Computed values

With optB88-vdW//rev-vdW-DF2, we obtain for the reaction HCHO* → CH2* + O* on Al-terminated RuAl(100) (remark: not checked against measurements) an energy change of the surface reaction, each species adsorbed on its own of -0.58 eV.
With RPBE//rev-vdW-DF2, we obtain for CH₃CCHC(CH₂)O(ads) → CH₃CCHC(CH)O(ads) + H(ads) on the Mo(321) surface (remark: not checked against measurements) an energy change of the surface reaction, each species adsorbed on its own of -0.09 eV.
Calculations on the NiSi₂(111) surface reaction SiCl₂N(C(CH₃)(NCH(CH₃)₂))(CH(CH₃)₂) → iPr-amd + SiCl₂ (Si termination, all species adsorbed) (iPr-amd: N,N'-diisopropylacetamidinate) with r²SCAN+rVV10//rev-vdW-DF2 (remark: not checked against measurements) yield an energy change of the surface reaction, each species adsorbed on its own of -0.03 eV.
Calculations on the reaction Cl* + H* → HCl(g) (recombinative desorption) at neighbouring atoms of two dimers in one row (Si-Cl and Si-H) on otherwise H-covered Si(001)-2×1, with one Ge atom just under the site (2.36 nm² cell) with HSE06-D3(BJ)//r²SCAN+rVV10 (remark: not checked against measurements) yield a reaction energy to the separated products of 3.17 eV, a ΔE(ads. products), pre-desorption reaction energy of 3.08 eV and a ΔE_des of the gaseous product of 0.08 eV.
Calculations on the reaction Hf(NMe2)4 → HfC8H24N4(H2)* (in which the surface's O-H bond parts, with what it took from the surface in brackets; Hf(NMe2)4 = tetrakis(dimethylamido)hafnium) at a full inhibitor layer of trimethoxy(propyl)silane (bound by Si(nPr)(OMe)3 + H* → SiC5H13O2* + CH4O; 1.6 per nm²) on OH-terminated amorphous Ta₂O₅ (4.7 OH nm⁻²) (1.27 nm² cell) with optB88-vdW//r²SCAN+rVV10 (remark: not checked against measurements; one patch of a glass that a learned potential made; the slab has a lower form) yield a final-state energy with products adsorbed, relative to reactants at infinite separation of -1.20 eV.
With HSE06-D3(BJ)//r²SCAN+rVV10, we obtain for the reaction Ru(C6H6)(chd) → Ru(C6H6)* + chd (Ru(C6H6)(chd) = (benzene)(1,3-cyclohexadiene)ruthenium) on amorphous Si₃N₄ with 4.3 NH₂ and 4.3 NH per 100 Å² of surface (1.16 nm² cell) (remark: not checked against measurements; its edge-sharing tetrahedra may be unusually reactive; one patch of a glass that a learned potential made; the slab has a lower form) a ΔEr for non-interacting reactants going to non-interacting products of 1.54 eV.
With r²SCAN+rVV10, we obtain for the reaction PH2(tBu) → PH(tBu)* + H* (opening one of the surface's Si-O bonds; PH2(tBu) = (tert-butyl)phosphine) on dried amorphous SiO₂ surface exposing strained Si sites (free OH density 1.4 nm⁻²) (1.45 nm² cell) (remark: not checked against measurements; one patch of a glass that a learned potential made; the slab has a lower form) a final-state energy with products adsorbed, relative to reactants at infinite separation of -0.81 eV.
Calculations on the reaction RhCl₃* + Al* → RhCl₂* + AlCl* on the Rh(111) surface with RPBE//rev-vdW-DF2 (remark: this method puts whole depositions too far uphill) yield an energy change of the surface reaction, each species adsorbed on its own of -1.29 eV.
Calculations on the reaction C6H15OSi* + H* → C6H16OSi at a full inhibitor layer of butyl(dimethylamino)dimethylsilane (bound by SiMe2(nBu)(NMe2) + H* → SiC6H15* + C2H7N; 2.5 per nm²) on amorphous HfO2 with 6.7 OH per nm² (1.19 nm² cell) with r²SCAN+rVV10 (remark: this method missed its lab check on layers' densities and losses; one patch of a glass that a learned potential made; other bonds change too) yield a reaction energy to the separated products of 1.75 eV and a gaseous product desorption energy of 1.48 eV.
With rev-vdW-DF2//r²SCAN+rVV10, we obtain for the ligand transfer F* + Hhfac → hfac* + HF, which hands hfac to a top Mg atom (originally bonded to 5 F) on MgF₂(110) (1.58 nm² cell) (remark: not checked against measurements; the product has a lower form) an energy change of reaction, separated reactants to products after desorption of 0.34 eV.
With RPBE//r²SCAN+rVV10, we obtain for the etch step *RuOCl + *Cl → RuOCl2(g) (the Ru is an adatom, and takes Cl from the terrace) on Ru(0001) at a terrace loading of 6.0 Cl/nm² (1.01 nm² cell) (remark: not checked against measurements; its electronic state is in doubt; the open-shell product is less sure) a reaction energy to the separated products of 2.14 eV and an energy change on desorption of the gaseous product of 2.18 eV.
With rev-vdW-DF2, we obtain for CH₃OH* → CH₃* + OH* on Si-terminated C54-TiSi₂(111) (remark: not checked against measurements) an energy change of the surface reaction, each species adsorbed on its own of -1.26 eV.
Calculations on the etch step (*Ge)GeI3 → *GeI + GeI2(g) (GeI2 leaving) on Ge(111), with one H on each top Ge atom (1.25 nm² cell) with RPBE//r²SCAN+rVV10 (remark: r2SCAN+rVV10 missed its lab check on desorption) yield a reaction energy to separated products of -0.07 eV and an E_des of the gaseous product of -0.13 eV.
With r²SCAN+rVV10, we obtain for the reaction O-H* + Mo(PhEt)2 → O-Mo(PhEt)(PhEt·H)* (Mo(PhEt)2 = bis(ethylbenzene)molybdenum) at a full inhibitor layer of bis(dimethylamino)dimethylsilane (bound by SiMe2(NMe2)2 + H* → SiC4H12N* + C2H7N; 1.8 per nm²), less one molecule per cell, on OH-terminated amorphous Al₂O₃ (7.2 OH nm⁻²) (1.11 nm² cell) (remark: not checked against measurements; one patch of a glass that a learned potential made; the slab has a lower form) a final-state energy with products adsorbed, relative to reactants at infinite separation of -0.25 eV.
Calculations on the reaction MoOCl4 → MoCl2* + O* + Cl* + Cl* (in which further bonds part too) on bare W(110) surface (1.13 nm² cell) with rev-vdW-DF2//r²SCAN+rVV10 (remark: not checked against measurements) yield a ΔEr for forming the adsorbed products from the non-interacting reactants, with the surface annealed of -7.86 eV.
With r²SCAN+rVV10//rev-vdW-DF2, we obtain for the reaction Mo((CH3)3CNH)((CH3)3CN)(NH)* → Mo((CH3)3CN)2(NH)* + H* on Mo/N-terminated β-Mo2N(001) (remark: this method puts whole depositions too far uphill) an energy change of the surface reaction, each species adsorbed on its own of -0.36 eV.